Calculated properties

With r2SCAN+rVV10, we obtain for a full inhibitor layer of trimethylamine (bound by NMe3 → C3H8N* + ½ H2) on bare Ru(0001) slab (1.57 nm² cell, 3.2 molecules per nm²) a mean length of the C-Ru bonds to the surface of 2.27 Å, a mean length of the N-Ru bonds to the surface of 2.25 Å, a mean Bader charge of a molecule's largest adsorbed fragment of -0.34 e and a change in the cell's dipole moment from the uninhibited surface (positive if its positive end points outward) of 2.11 e Å.